DFT results

CuCd(AsO4)(OH) (Pnma)
functional: r2SCAN
volume per atom: 11.0 A^3/atom

Ca2Au3Sn (Pmm2)
functional: r2SCAN
ħω_p: 4.90 eV
vF,rms: 7.49 ×10⁵ m/s
ρ0λ product: 16.5 ×10⁻¹⁶ Ω m²
minimum plasma frequency: 4.60 eV
largest principal value of ωp: 5.44 eV
electrical resistivity times electron mean free path (ρ·λ) for transport along the best axis: 15.2 ×10⁻¹⁶ Ω m²

Rh2CoSn (I4/mmm, #139)
functional: r2SCAN
absorptive part of the interband relative permittivity at 0.5 eV: 17
absorptive part of the interband relative permittivity at 0.75 eV: 17
absorptive part of the interband relative permittivity at 1 eV: 19
absorptive part of the interband relative permittivity at 1.25 eV: 22
absorptive part of the interband relative permittivity at 1.5 eV: 24
absorptive part of the interband relative permittivity at 2 eV: 18

Mg14CdZnO16 (Pmmm)
functional: r²SCAN shifted to the HSE06 gap
static refractive index n(0): 1.74
electronic contribution to the dielectric constant: 3.03
589 nm refractive index: 1.76
zero-frequency electronic birefringence Δn(0): 0.010
double refraction for 589 nm light: 0.011
constringence: 56

Ca2MnTaO6 (P-1, #2)
functional: r²SCAN+U shifted to the HSE06 gap
E_onset (direct absorption, α = 1/μm): 3.19 eV
calculated E_onset − Eg: 0.25 eV
E_onset (direct absorption, α = 10/μm): 4.45 eV
direct absorption coefficient at 589 nm: 0.00 per μm
ideal solar cell efficiency for a 0.5 μm thick absorber with direct absorption only: 2.6 %

Pt8Si (I4/mmm, #139)
functional: r2SCAN
CIELAB lightness: 84
a* (CIELAB colour): 0.00
CIELAB b* (+ yellow, − blue): 3
C* value in CIELAB color space: 3

V4W3 (I4/mmm, #139)
functional: r2SCAN
calculated energy gap including spin-orbit interaction: 0.00 eV

Na3PdIn3O8 (R-3m)
functional: r2SCAN
number of electrons in occupied 2p states per O atom: 5.0
DOS-weighted average of E − E_VBM over occupied O 2p states: -2.11 eV

Ca2ScNpN4 (P2/m)
functional: r2SCAN
electron effective mass along [010]: 0.23 mₑ
electron effective mass at 18° from c*: 0.49 mₑ
effective mass of electrons at an angle of 18° to the crystallographic a axis: 1.4 mₑ

Y3Ni4P4 (Immm, #71)
functional: r2SCAN
average partial charge on yttrium by Bader partitioning: 1.74 e
average partial charge on nickel by Bader partitioning: -0.29 e
average partial charge on phosphorus by Bader partitioning: -1.02 e

CaZnGa3 (I4mm)
functional: r2SCAN
bare conduction-electron plasma energy Ep: 5.52 eV
minimum unscreened ħω_p over polarizations: 2.86 eV
ħω of the lowest plasmon: 13.24 eV
plasmonic quality factor −ε1/ε2 at 633 nm: 0.12
opaque-surface solar absorptance α_sol: 38 %
daylight transmittance of a 10 nm film: 16 %

Pr2Fe2O3Se2 (I4/mmm, #139)
functional: r²SCAN shifted to the HSE06 gap
static refractive index n(0): 2.33
electronic contribution to the dielectric constant: 5.45
589 nm refractive index: 2.43
zero-frequency electronic birefringence Δn(0): 0.155
double refraction for 589 nm light: 0.199
constringence: 18